* SiCl4 adsorbed on bare Re(0001), coverage 0.95 per nm², intact: r2SCAN+rVV10 (remark: at best metastable, as a reacted form is lower in r2SCAN+rVV10) shortest Cl-Re bond length between adsorbate and surface 2.84 Å, largest change in d(Si–Cl) from the free to the adsorbed molecule 0.014 Å